Calculated properties

DFT-HSE06 run on monoclinic HfO2 (P21/c), Ba on Hf's site next to interstitial Cu, in its lowest form at each charge (remark: not checked against measurements) finished: (-1/-3) thermodynamic transition level above the valence band edge = 5.16 eV, shift per unit pressure of the (-1/-3) defect level measured from the valence band edge, ET − EV = 24 meV/GPa, pressure coefficient of the (-1/-3) transition level relative to the conduction band, as depth below the CBM = -23 meV/GPa
DD-r²SCAN run on wurtzite aluminum nitride (P6_3mc, hexagonal), substitutional Co impurity at the Al site, spin state with total moment 4 μB for defect charge 0 and 3 μB for defect charge -1 finished: configuration-coordinate difference ΔQ between the q = 0 and q = -1 equilibrium geometries = 0.84 amu^½ Å, largest atomic displacement between the 0 and -1 charge states = 0.10 Å
LAK on r²SCAN geometries run on amorphous indium gallium zinc oxide with an atomic ratio of In:Ga:Zn = 10:1:1, In atom (bonded to 5 O at 2.05 to 2.30 Å), pristine, quenched model 6 (remark: such values missed their lab check, which had only other elements; a learned potential made the glass) finished: ¹¹⁵In quadrupolar coupling constant C_Q = 334 MHz
rev-vdW-DF2 run on SiH3Cl adsorbed on Si-terminated NbSi2(10-12) precovered with 7.8 CH3 per nm², 1.53 nm² cell (remark: this method missed its lab check on clean surfaces; the surface itself rearranges; the layer rearranges into a higher form than its reference, and a lower one may exist; may include a further rebuilding of the surface) finished: adsorption energy ΔE_ads (exothermic negative) = -0.33 eV
LAK on r²SCAN geometries run on amorphous indium gallium zinc oxide with an atomic ratio of In:Ga:Zn = 1:3:6, O atom (bonded to 1 In, 1 Ga and 1 Zn; 2.47 Å from the defect) at interstitial H (charge -1; as H on metal; nearest metals Zn at 1.6 Å, In at 2.2 Å, Zn at 2.6 Å, Ga at 2.7 Å and Ga at 3.1 Å) (remark: such values missed their lab check; a learned potential made the glass; usually not the lowest form at this charge; includes a lasting rearrangement of the glass) finished: ¹⁷O NMR quadrupolar coupling parameter C_Q = 3.66 MHz
r²SCAN+rVV10 run on AlEt3 adsorbed on W(110), with half a layer of O in threefold hollows (2×1), 0.88 intact molecules per nm² (remark: not checked against measurements; counts from the monomer, though the vapour can be largely dimers; at best metastable, as a reacted form is lower in r2SCAN+rVV10) finished: adsorbate binding energy Eb (more negative = stronger binding) = -1.58 eV
DFT-r2SCAN run on amorphous In-Ga-Zn oxide (In:Ga:Zn = 2:3:1), Ga atom (bonded to 4 O; 3.04 Å from the defect) at interstitial H (charge -1; as a hydroxyl; nearest metals Zn at 2.4 Å, Ga at 2.6 Å, In at 2.7 Å, In at 2.8 Å and Ga at 3.0 Å) (remark: not checked against measurements; a learned potential made the glass; it may ionize in a larger cell; metals trap two of the electrons, and in HSE06 such forms are almost never as stable as charge +1; without the cell's charged background, about 0.2 eV higher per unit of positive charge; with the core hole its sign may differ) finished: Ga 1s BE shift (initial state only) vs. mean Ga BE of the defect-free film = -0.01 eV, Ga 1s binding energy shift in the initial-state approximation, relative to the same atom without the defect = -0.39 eV
HSE06 on r²SCAN geometries run on InGaZnO4 quenched into the amorphous state at 3 K ps⁻¹, O atom (bonded to 1 In, 1 Ga and 1 Zn; 2.36 Å from the defect) at interstitial H (charge -1; as H on metal; nearest metals Zn at 1.6 Å, Ga at 1.7 Å, Zn at 3.0 Å, Ga at 3.2 Å and In at 3.3 Å) (remark: such values missed their lab check; a learned potential made the glass; usually not the lowest form at this charge) finished: ¹⁷O NMR quadrupolar coupling parameter C_Q = 3.93 MHz